Simulation summary

Crystal  Space group  Theory  Remark  E_form [eV/atom]
RbK₂Cu₃Sb₂  R3̄m  LDA  doubtful: it includes the strain energy of another functional's geometry  -0.17